Calculations on CdCaTl2Cl6 (space group P4mm, no. 99) with r2SCAN with spin–orbit coupling yield a valence spin splitting of 0.00 meV, a conduction spin splitting of 7 meV and a conduction spin splitting coefficient α of 0.21 eV Å.
Calculations on ScNa2KBr6 (space group R3, no. 146) with r2SCAN with spin–orbit coupling yield a valence spin splitting of 0.00 meV and a conduction spin splitting of 3 meV.
Calculations on AuAgCs2H6 (space group I4/mmm, no. 139) with r2SCAN with spin–orbit coupling yield a valence spin splitting of 0.00 meV, a valence spin splitting coefficient α of 0.00 eV Å, a conduction spin splitting of 0.00 meV and a conduction spin splitting coefficient α of 0.00 eV Å.
Calculations on Na2SrThCl8 (space group P2/m) with r2SCAN with spin–orbit coupling yield a valence spin splitting of 0.00 meV, a valence spin splitting coefficient α of 0.00 eV Å, a conduction spin splitting of 0.00 meV and a conduction spin splitting coefficient α of 0.00 eV Å.